DFT results

* electron-induced loss of a singly charged hydrogen cation from gas-phase GeHBr2 leaving neutral GeBr2 and 2 free electrons: B2GP-PLYP-D3(BJ)//ωB97X-D3(BJ) (remark: not checked against measurements) thermochemical threshold at 0 K 14.87 eV
* amorphous 5:1:3 indium-gallium-zinc oxide, Zn atom (bonded to 4 O; 3.76 Å from the defect) at an O vacancy (charge +2; the missing O was bonded to 3 In and 1 Ga; nearest metals In at 2.3 Å, In at 2.3 Å, Ga at 2.5 Å, In at 2.6 Å and In at 3.4 Å): r²SCAN (remark: not checked against measurements; a learned potential made the glass; without the cell's charged background, about 0.2 eV higher per unit of positive charge; with the core hole its sign may differ) initial-state chemical shift of the Zn 1s binding energy from its mean in the defect-free film 0.28 eV, initial-state zinc 1s core-electron binding energy minus that of the same atom without the defect 0.04 eV
* perovskite SrHfO3 with 1 Sc for Hf and 1 F for O in 8 formula units, lowest arrangement found, stress-free, space group P1, pseudocubic axes a ≤ b ≤ c: r2SCAN+rVV10 (remark: not checked against measurements; includes local shifts around the defects) site-averaged Hf polar displacement δa 0.001 angstrom, site-averaged Hf polar displacement δb 0.019 angstrom, average polar displacement of Hf along c 0.004 angstrom, ionic polarization P_ion (nominal charges) 1.5 μC cm⁻²
* bare Cu(111) versus methylated amorphous SiO2 (a model of SiOCH), with 2.8 Si-CH3 and 1.4 OH per nm², initial uptake of tetrakis(ethylmethylamido)hafnium with no inhibitor, gas-phase precursor at a pressure of 10 Pa: transition-state theory on rev-vdW-DF2//r2SCAN+rVV10 (no better than guessing on published processes) (remark: this method missed its lab check on sticking probabilities; first steps on ideal surfaces, not a film's selectivity; one patch of a glass that a learned potential made; the slab may have a lower form; this approach missed its lab check on selectivity; uptake on Cu(111) may be too high; uptake on SiOCH may be too high) log10 of the ratio of the uptake rate on Cu(111) to that on SiOCH at 150 °C 0.0, log10 of the ratio of the uptake rate on Cu(111) to that on SiOCH at 250 °C -0.4, log10 of the ratio of the uptake rate on Cu(111) to that on SiOCH at 350 °C -1.5
* amorphous 1:3:2 indium-gallium-zinc oxide, O atom (bonded to 1 Ga and 3 Zn; to 1 Ga and 2 Zn without the defect; 3.19 Å from the defect) at interstitial H (charge -1; as H on metal; nearest metals Ga at 1.6 Å, Ga at 2.4 Å, Zn at 2.4 Å, Ga at 2.8 Å and Zn at 2.9 Å): HSE06 on r2SCAN geometries (remark: such values missed their lab check; a learned potential made the glass; usually not the lowest form at this charge; includes a lasting rearrangement of the glass) ¹⁷O quadrupolar coupling constant C_Q 3.44 MHz
* Ga2O3 in the amorphous phase, Ga atom (bonded to 4 O; 3.62 Å from the defect) at an O vacancy holding two H (charge +2; as one H on metal and a hydroxyl; the missing O was bonded to 3 Ga; nearest metals Ga at 1.8 Å, Ga at 1.8 Å, Ga at 2.6 Å, Ga at 3.1 Å and Ga at 3.5 Å): r²SCAN (remark: not checked against measurements; a learned potential made the glass; without the cell's charged background, about 0.2 eV higher per unit of positive charge; with the core hole its sign may differ) initial-state chemical shift of the Ga 1s binding energy from its mean in the defect-free film 0.17 eV, initial-state gallium 1s core-electron binding energy minus that of the same atom without the defect 0.08 eV
* Σ77 (645)[11-2] symmetric tilt grain boundary in CsCl-type IrAl: LAK + Landauer transport (remark: the same calculation in r2SCAN missed its lab check on pure metals' clean boundaries; may not be converged) areal resistance 8.23 fΩ m², average probability of electron reflection 69.9 %, Landauer–Büttiker conductance per unit area 0.08494 ×10¹⁵ S/m²
* bare Mo(110) slab, O atom (in C4H10AlO; bonded to C and Al, and to 2 Mo of the surface) of reacted AlMe2(OiPr) (split into C4H10AlO (on Mo) and CH3 (on Mo)), surface coverage 0.89 nm⁻²: RPBE ΔSCF on r2SCAN+rVV10 geometries (remark: its lab check passed, but had no case like this; other products may be lower) O 1s core-level binding energy (CLBE, Fermi-level reference, aligned to one measured peak) 532.06 eV